r2SCAN molecular dynamics gives the recoil ejection of S from the surface of clean Cu(111) surface after addition of 1.5 S/nm² (5.005 eV primary knock-on atom S in the topmost position, 3 S–Cu bonds to the slab, directed along the normal toward vacuum, 0.66 nm² cell, 0 K, one simulation) a restoring force on the sulfur atom at t = 9.82 fs of 3.22 eV/Å, a restoring force on the sulfur atom at t = 22.25 fs of 3.16 eV/Å, a restoring force on the sulfur atom at t = 39.49 fs of 1.48 eV/Å, a restoring force on the sulfur atom at t = 63.18 fs of 0.86 eV/Å and a restoring force on the sulfur atom at t = 92.91 fs of 0.37 eV/Å.